First-principles data

rhombohedral MgHg₃Ir₂Cu₆ [R3m, rhombohedral]; GGA-PBEsol; formation energy from the elements: 0.07 eV atom⁻¹
BaCdCu2P2 [P-3m1]; PET-OMat-S (machine-learned potential); formation energy from the elements: -0.38 eV atom⁻¹
Cr3W5 [Im-3m]; r²SCAN; formation energy from the elements: 0.15 eV atom⁻¹
tetragonal KMg₄Bi₃ [P4/mmm, tetragonal]; GGA-PBEsol; formation energy from the elements: -0.34 eV atom⁻¹
monoclinic TaTiMo₂Si₄ [Pm, monoclinic]; GGA-PBEsol; formation energy from the elements: -0.51 eV atom⁻¹
tetragonal MgRh₂CuB [P4/mmm, tetragonal]; HSE; formation energy from the elements: -0.49 eV atom⁻¹
Co3IrGeSi3 [R3]; r2SCAN+rVV10; formation energy from the elements: -0.40 eV atom⁻¹
monoclinic CuV₂Te₄ [C2/m, monoclinic]; MACE-MPA-0 (machine-learned potential); formation energy from the elements: -0.27 eV atom⁻¹
RuRh4Al5 [P4/m]; LAK (remark: doubtful: it includes the strain energy of another functional's geometry); formation energy from the elements: -1.10 eV atom⁻¹
orthorhombic Rh₂CuNi₃ [Cmmm, orthorhombic]; GGA-PBEsol; formation energy from the elements: 0.13 eV atom⁻¹
orthorhombic NbMo₂CN₂ [Amm2, orthorhombic]; DFT-LDA (remark: doubtful: it includes the strain energy of another functional's geometry); formation energy from the elements: -1.05 eV atom⁻¹
TiRu5Al4 [P4/mmm]; DFT-LDA (remark: doubtful: it includes the strain energy of another functional's geometry); formation energy from the elements: -0.65 eV atom⁻¹
monoclinic ordered Ba₂Se₀.₅S₂.₅ [Cm, monoclinic]; PET-OMAD-S (machine-learned potential); formation energy from the elements: -1.63 eV atom⁻¹
hexagonal Ni₃ZnSi₂ [P6/mmm, hexagonal]; RPA@r2SCAN; formation energy from the elements: -0.34 eV atom⁻¹
In3GaP4 [P-4m2]; GGA-PBEsol; formation energy from the elements: -0.24 eV atom⁻¹
CdZn2Se2Te [P3m1]; r²SCAN; formation energy from the elements: -0.66 eV atom⁻¹
tetragonal AuInPd₂ [P4/mmm, tetragonal]; HSE; formation energy from the elements: -0.54 eV atom⁻¹
rhombohedral CaGa₂Sb₂O₇ [R32, rhombohedral]; SOGGA (remark: doubtful: it includes the strain energy of another functional's geometry); formation energy from the elements: -1.85 eV atom⁻¹
orthorhombic Rb₂NbSeBr₃F₂ [Fmm2, orthorhombic]; HSE; formation energy from the elements: -1.99 eV atom⁻¹
CaMgRh2O2 [Fmmm]; MS-PBEl; formation energy from the elements: -0.94 eV atom⁻¹
rock-salt SrTe; GGA-PBEsol; formation energy from the elements: -1.74 eV atom⁻¹
Au2AgAl [P4/mmm]; AM05; formation energy from the elements: -0.25 eV atom⁻¹
orthorhombic ordered Sn₀.₂₅Ge₀.₃₇₅Si₀.₃₇₅ [Cmm2, orthorhombic]; DFT-LDA (remark: doubtful: it includes the strain energy of another functional's geometry); formation energy from the elements: 0.08 eV atom⁻¹
cubic ZrTaHf₂ [Fm-3m, cubic]; RPA@r2SCAN; formation energy from the elements: 0.19 eV atom⁻¹
monoclinic Na₂LaBiTe₄ [P2/m, monoclinic]; vdW-DF2 (remark: doubtful: it includes the strain energy of another functional's geometry); formation energy from the elements: -1.00 eV atom⁻¹
monoclinic CuHg₂GaTe₂S₂ [C2, monoclinic]; r²SCAN; formation energy from the elements: -0.34 eV atom⁻¹
rhombohedral BaIn₂P₂ [R-3m, rhombohedral]; PET-OMat-S (machine-learned potential); formation energy from the elements: -0.58 eV atom⁻¹
monoclinic InGa₂Al₂P₃Sb₂ [Cm, monoclinic]; MACE-MPA-0 (machine-learned potential); formation energy from the elements: -0.30 eV atom⁻¹
rhombohedral Cs₃K₃TeS₂Se₃ [R3, rhombohedral]; DFT-LDA (remark: doubtful: it includes the strain energy of another functional's geometry); formation energy from the elements: -0.94 eV atom⁻¹
HgZn7S6Te2 [P3m1]; WC (remark: doubtful: it includes the strain energy of another functional's geometry); formation energy from the elements: -0.62 eV atom⁻¹
hexagonal Mg₃CuNi₂In₃ [P-62m, hexagonal]; optPBE-vdW; formation energy from the elements: -0.11 eV atom⁻¹
tetragonal Ru₂IrNi₂Al₅ [P4mm, tetragonal]; PET-OMat-S (machine-learned potential); formation energy from the elements: -0.72 eV atom⁻¹